Calculated properties

InGaAlAs3 (Imm2) / GGA-PBE / unit cell dimension a 4.160 angstrom / b lattice parameter 4.166 angstrom / cell parameter along the c axis 17.68 angstrom / density 4.729 g/cc / mean NN distance 2.525 angstrom / minimum interatomic distance 2.494 angstrom
In2GaAlSb4 (P1), neutral Sb monovacancy (next to 1 Al, 2 Ga and 1 In), supercell size: 32 atoms, reference: pure elements / r²SCAN / ΔEf 3.10 eV